r2SCAN meta-GGA predicts that HfZrRe₄ [#186] has a crystal density of 16.33 g/cm3, an average nearest-neighbour interatomic distance of 2.736 Å, a lattice parameter along the a axis of 5.258 Å, a cell parameter along the c axis of 8.618 Å, an average distance from Hf to its 16 nearest neighbors of 3.116 Å and an average distance from Zr to its 16 nearest neighbors of 3.117 Å.
r2SCAN meta-GGA predicts that In₄Al₂B₂Sb₇As [#44] has a crystal density of 5.331 g/cm3, an average nearest-neighbour interatomic distance of 2.528 Å, a lattice parameter along the a axis of 8.556 Å, a length of lattice vector b of 8.598 Å, a cell parameter along the c axis of 12.38 Å and an average As nearest-neighbor distance of 2.396 Å.
r2SCAN meta-GGA gives Nb₂Mo₂WAl [#8] a crystal density of 9.914 g/cm3, an average nearest-neighbour interatomic distance of 2.704 Å, a lattice parameter along the a axis of 9.920 Å, a length of lattice vector b of 3.219 Å, a cell parameter along the c axis of 6.490 Å and a β (conventional cell) of 107.9 deg.
r2SCAN meta-GGA gives Y5Ga2Ge2 [Cm] a crystal density of 5.548 g/cm3, an average nearest-neighbour interatomic distance of 2.819 Å, a lattice parameter along the a axis of 10.91 Å, a length of lattice vector b of 4.357 Å, a cell parameter along the c axis of 9.893 Å and a β (conventional cell) of 111.8 deg.
r2SCAN+rVV10 predicts that HfMoZrSnSe₈ [#2] has a crystal density of 6.242 g/cm3, an average nearest-neighbour interatomic distance of 2.608 Å, a lattice parameter along the a axis of 7.138 Å, a length of lattice vector b of 7.185 Å, a cell parameter along the c axis of 7.455 Å and an average distance from Sn to its 6 nearest neighbors of 2.728 Å.
r2SCAN meta-GGA gives Ge₂SnSi₃C₆ [#1] a crystal density of 4.781 g/cm3, an average nearest-neighbour interatomic distance of 1.796 Å, a lattice parameter along the a axis of 5.599 Å, a length of lattice vector b of 5.603 Å, a cell parameter along the c axis of 5.702 Å and an average distance from Si to its 2 nearest neighbors of 1.934 Å.
HSE06 hybrid DFT gives Ca₂ZnCdAsP [#6] a crystal density of 4.233 g/cm3, an average nearest-neighbour interatomic distance of 2.710 Å, a lattice parameter along the a axis of 6.868 Å, a length of lattice vector b of 4.200 Å, a cell parameter along the c axis of 10.08 Å and a β (conventional cell) of 101.1 deg.
r2SCAN meta-GGA gives HfS2 [Fd-3m] a crystal density of 5.850 g/cm3, an average nearest-neighbour interatomic distance of 2.543 Å, a lattice parameter along the a axis of 10.33 Å and an average distance from Hf to its 6 nearest neighbors of 2.543 Å. Measurements on HfS2 (P-3m1) find a density of 6.18 g/cm³ (pycnometry).
r2SCAN meta-GGA gives TaNbO₅ [#26] a crystal density of 4.869 g/cm3, an average nearest-neighbour interatomic distance of 1.855 Å, a lattice parameter along the a axis of 3.559 Å, a length of lattice vector b of 5.619 Å, a cell parameter along the c axis of 12.07 Å and an average distance from Ta to its 5 nearest neighbors of 1.928 Å.
r2SCAN meta-GGA gives Al8PNAs2Bi2Sb2 [Pm] a crystal density of 4.427 g/cm3, an average nearest-neighbour interatomic distance of 2.373 Å, a lattice parameter along the a axis of 7.313 Å, a length of lattice vector b of 4.214 Å, a cell parameter along the c axis of 13.38 Å and a β (conventional cell) of 102.9 deg.
r2SCAN meta-GGA gives SrSb2O6 [C2/m] a crystal density of 5.238 g/cm3, an average nearest-neighbour interatomic distance of 2.005 Å, a lattice parameter along the a axis of 10.03 Å, a length of lattice vector b of 3.979 Å, a cell parameter along the c axis of 7.650 Å and a β (conventional cell) of 117.5 deg.
r2SCAN+D3(BJ) predicts that Hf₃TaS₂Te₆ [#10] has a crystal density of 7.650 g/cm3, an average nearest-neighbour interatomic distance of 2.698 Å, a lattice parameter along the a axis of 9.341 Å, a length of lattice vector b of 3.786 Å, a cell parameter along the c axis of 9.491 Å and a β (conventional cell) of 90.88 deg.
r2SCAN+D3(BJ) predicts that GeSSe [Pccm] has a crystal density of 3.681 g/cm3, an average nearest-neighbour interatomic distance of 2.298 Å, a lattice parameter along the a axis of 6.049 Å, a length of lattice vector b of 9.170 Å, a cell parameter along the c axis of 5.975 Å and an average distance from Ge to its 4 nearest neighbors of 2.298 Å. As measured, GeSSe (α) has a density of 4 g/cm³.
HSE06 hybrid DFT predicts that La₂SeS₃ [#7] has a crystal density of 5.291 g/cm3, an average nearest-neighbour interatomic distance of 2.693 Å, a lattice parameter along the a axis of 8.282 Å, a length of lattice vector b of 4.149 Å, a cell parameter along the c axis of 8.274 Å and a β (conventional cell) of 90.19 deg.
DFT (PBEsol) gives Co2Os2Ga [Cm] a crystal density of 15.28 g/cm3, an average nearest-neighbour interatomic distance of 2.502 Å, a lattice parameter along the a axis of 8.187 Å, a length of lattice vector b of 3.664 Å, a cell parameter along the c axis of 5.742 Å and a β (conventional cell) of 134.2 deg.
DFT (PBEsol) gives Zn₃CdSSeTe₂ [#38] a crystal density of 5.456 g/cm3, an average nearest-neighbour interatomic distance of 2.477 Å, a lattice parameter along the a axis of 4.193 Å, a length of lattice vector b of 8.315 Å, a cell parameter along the c axis of 11.78 Å and an average distance from Cd to its 4 nearest neighbors of 2.643 Å.
r2SCAN meta-GGA predicts that MgZr₃Ir₂NiAlGa [#6] has a crystal density of 9.007 g/cm3, an average nearest-neighbour interatomic distance of 2.614 Å, a β (conventional cell) of 119.8 deg, an average distance from Al to its 2 nearest neighbors of 2.428 Å and an average distance from Ga to its 2 nearest neighbors of 2.441 Å.
HSE06 hybrid DFT gives orthorhombic perovskite MgTiO₃ [#62] a crystal density of 4.087 g/cm3, an average nearest-neighbour interatomic distance of 1.964 Å, a lattice parameter along the a axis of 5.255 Å, a length of lattice vector b of 7.385 Å, a cell parameter along the c axis of 5.032 Å and an average distance from Mg to its 8 nearest neighbors of 2.308 Å. Measurements on MgTiO3 (hexagonal, R-3) find a density of 3.85 g/cm³ (298 K).
r2SCAN meta-GGA gives Zr2Ti2Fe2As3 [Amm2] a crystal density of 7.399 g/cm3, an average nearest-neighbour interatomic distance of 2.523 Å, a lattice parameter along the a axis of 3.787 Å, a length of lattice vector b of 10.95 Å, a cell parameter along the c axis of 6.654 Å and an average distance from Ti to its 11 nearest neighbors of 2.819 Å.
r2SCAN meta-GGA gives Ta₆SnAu [#200] a crystal density of 16.07 g/cm3, an average nearest-neighbour interatomic distance of 2.687 Å, an average distance from Sn to its 12 nearest neighbors of 2.941 Å and an average distance from Au to its 12 nearest neighbors of 2.931 Å.
r2SCAN meta-GGA predicts that AgCuIn₂Te₃S [#8] has a crystal density of 5.742 g/cm3, an average nearest-neighbour interatomic distance of 2.497 Å, a lattice parameter along the a axis of 8.819 Å, a length of lattice vector b of 8.698 Å, a cell parameter along the c axis of 7.522 Å and a β (conventional cell) of 125.1 deg.
r2SCAN meta-GGA gives RbKMgSnTe₄ [#23] a crystal density of 4.477 g/cm3, an average nearest-neighbour interatomic distance of 3.012 Å, a lattice parameter along the a axis of 7.353 Å, a length of lattice vector b of 8.848 Å, a cell parameter along the c axis of 8.871 Å and an average distance from K to its 10 nearest neighbors of 3.750 Å.
r2SCAN meta-GGA predicts that MnCu₃O₄ [#69] has a crystal density of 5.811 g/cm3, an average nearest-neighbour interatomic distance of 1.929 Å, a lattice parameter along the a axis of 5.728 Å, a length of lattice vector b of 5.907 Å, a cell parameter along the c axis of 10.46 Å and an average distance from Cu to its 4 nearest neighbors of 1.974 Å.
r2SCAN meta-GGA gives Ti₈Al₅Ga [#71] a crystal density of 4.343 g/cm3, an average nearest-neighbour interatomic distance of 2.565 Å, a lattice parameter along the a axis of 5.137 Å, a length of lattice vector b of 8.874 Å, a cell parameter along the c axis of 9.855 Å and an average distance from Al to its 12 nearest neighbors of 2.777 Å.
DFT (PBEsol) gives Mg₅InGa₂ [#21] a crystal density of 3.803 g/cm3, an average nearest-neighbour interatomic distance of 3.025 Å, a lattice parameter along the a axis of 6.078 Å, a length of lattice vector b of 8.811 Å, a cell parameter along the c axis of 6.129 Å and an average distance from In to its 12 nearest neighbors of 3.082 Å.
r2SCAN meta-GGA predicts that Zr7TiSi4 [Amm2] has a crystal density of 5.838 g/cm3, an average nearest-neighbour interatomic distance of 2.726 Å, a lattice parameter along the a axis of 5.251 Å, a length of lattice vector b of 9.261 Å, a cell parameter along the c axis of 9.345 Å and an average distance from Zr to its 15 nearest neighbors of 3.192 Å.
HSE06 hybrid DFT gives Zn₄SiGe₃O₁₂ [#146] a crystal density of 6.321 g/cm3, an average nearest-neighbour interatomic distance of 1.867 Å, a lattice parameter along the a axis of 4.968 Å, a cell parameter along the c axis of 25.79 Å, an average distance from Ge to its 6 nearest neighbors of 1.903 Å and an average distance from Si to its 6 nearest neighbors of 1.816 Å.
r2SCAN meta-GGA gives Sr₂Pd₃AuSnGe₃ [#8] a crystal density of 8.116 g/cm3, an average nearest-neighbour interatomic distance of 2.719 Å, a lattice parameter along the a axis of 8.924 Å, a length of lattice vector b of 8.901 Å, a cell parameter along the c axis of 11.49 Å and a β (conventional cell) of 112.8 deg.
r2SCAN meta-GGA predicts that Ga4Bi3Sb [P-43m] has a crystal density of 6.838 g/cm3, an average nearest-neighbour interatomic distance of 2.705 Å, a lattice parameter along the a axis of 6.296 Å, an average distance from Sb to its 4 nearest neighbors of 2.684 Å and an average distance from Bi to its 4 nearest neighbors of 2.740 Å.
r2SCAN meta-GGA gives Mo₃GaB₃ [#44] a crystal density of 8.111 g/cm3, an average nearest-neighbour interatomic distance of 2.158 Å, a lattice parameter along the a axis of 3.065 Å, a length of lattice vector b of 3.097 Å, a cell parameter along the c axis of 16.82 Å and an average distance from B to its 2 nearest neighbors of 1.962 Å.
r2SCAN meta-GGA gives Ru3Pd4 [C2/m] a crystal density of 12.11 g/cm3, an average nearest-neighbour interatomic distance of 2.629 Å, a lattice parameter along the a axis of 8.658 Å, a length of lattice vector b of 3.802 Å, a cell parameter along the c axis of 6.129 Å and a β (conventional cell) of 97.97 deg.
r2SCAN meta-GGA predicts that MgPbGeSnSe₄ [#74] has a crystal density of 6.084 g/cm3, an average nearest-neighbour interatomic distance of 2.873 Å, a lattice parameter along the a axis of 8.273 Å, a length of lattice vector b of 11.72 Å, a cell parameter along the c axis of 8.317 Å and an average distance from Pb to its 6 nearest neighbors of 2.935 Å.